Computed values

Crystal  Symmetry  Method  Result  observed
skutterudite NiAs3  -  DFT-PBEsol  theoretical density 6.591 g/cc; nearest-neighbor distance averaged over all atoms 2.368 angstrom; unit cell dimension a 8.298 angstrom; ⟨d⟩ from the As site to its 4 NNs 2.452 angstrom  density = 6.4286 g/cm³ (300 K), a = 8.33 Å (skutterudite, 298 K)
Mg4HfTiS8  P2221  DFT (r2SCAN)  theoretical density 3.310 g/cc; nearest-neighbor distance averaged over all atoms 2.442 angstrom; unit cell dimension a 7.465 angstrom; b 7.469 angstrom; unit cell dimension c 10.44 angstrom; ⟨d⟩ from the S site to its 4 NNs 2.518 angstrom  -
RuNiSi2  Pmn2_1  DFT-PBE  theoretical density 6.869 g/cc; nearest-neighbor distance averaged over all atoms 2.355 angstrom; unit cell dimension a 3.053 angstrom; b 5.468 angstrom; unit cell dimension c 6.253 angstrom; ⟨d⟩ from the Si site to its 8 NNs 2.473 angstrom  -
PbBe4SSe4  Imm2  DFT-PBEsol  theoretical density 5.053 g/cc; nearest-neighbor distance averaged over all atoms 2.267 angstrom; unit cell dimension a 3.671 angstrom; b 3.713 angstrom; unit cell dimension c 28.50 angstrom; ⟨d⟩ from the Pb site to its 4 NNs 2.854 angstrom  -